Calculated properties

## MgO (Fm-3m), Os on Mg's site, charge -1, spin 1/2, about D4h symmetry, nucleus: Mg with 6 O at 2.07 to 2.16 Å, 2.94 Å from the atom with the most spin, mean of 8 alike
PBEsol on HSE06 geometries results
remark: the isotropic part lacks core polarization
isotropic ²⁵Mg hyperfine coupling a: -3.36 MHz
axial ²⁵Mg hyperfine coupling b (A∥ = a + 2b): -0.15 MHz